DFT results

[PBEsol] Zn2SnSeS2 [C2/m]: enthalpy of formation = -0.38 eV per atom